Compound  System  Method  Remark  Energy of reaction for infinitely separated reactants and products [eV]
H/Si(110) at a coverage of one H on every top-layer Si atom  etch step (*Si)SiCl3 + HCl(g) → *SiH + SiCl4(g) (HCl breaking the last Si-Si back bond; once the site has reacted with 2 HCl), computational cell spanning 1.25 nm² in the surface plane  rev-vdW-DF2//r²SCAN+rVV10  not checked against measurements; may include the relief of strain in an etched pit  -2.90